First-principles data

| compound | system | method | remark | result |
|---|---|---|---|---|
| Si(001)-2×1 with all other surface sites capped by H | band of the Si-H stretch of SiH bonded to Ge and two Si (one mode per cell) at the reacting site after the step Cl* + H* → HCl(g) (with one atom from each of two neighbouring top atoms that aren't dimerised (SiH-Cl and GeH-H); each site atom also has an outer H), 2.4 nm² cell | r²SCAN+rVV10 | the product may have lower forms | harmonic frequency 2159 1/cm; anharmonic vibrational frequency in the Morse approximation 2078 1/cm; harmonic wavenumber with deuterium substituted for hydrogen 1553 1/cm |
| clean Ag(111) | ordered monolayer of the thiol C12H26S (R-SH → RS* + ½ H2, R = dodecyl), 3.97 molecules per nm², 2 per cell | optB88-vdW on rev-vdW-DF2 geometries | not checked against measurements; without the metal adatoms that real thiolates bind | reaction energy per molecule relative to the uncoated surface and gas-phase molecules (negative = favorable) -2.05 eV |
| V_O at the 180° (110) DW in polar o-phase Hf$_{0.5}$Zr$_{0.5}$O$_{2}$ (Pca2_1) | with the tetragonal pattern reversed and the polar layers in register, cations ordered in planes that alternate along c, charge 0, defect at (0.25, 0.75, 0.25) of the non-polar parent's cell, 3-fold O site, one defect per 74 Å² of wall | r²SCAN+rVV10 | not checked against measurements | binding energy of the defect to the domain wall, positive for attraction 0.291 eV; energy difference between the two domains (absolute value) 0.001 eV |
| NH$_{3}$ on the Al/Ir-terminated (110) surface of IrAl | - | optB88-vdW//rev-vdW-DF2 | the same calculation in rev-vdW-DF2 missed its lab check on binding energies | harmonic ΔG$_{ads}$ at 200 °C, 10 Pa 0.26 eV; harmonic ΔG$_{ads}$ at 300 °C, 10 Pa 0.48 eV; harmonic ΔG$_{ads}$ at 400 °C, 10 Pa 0.69 eV |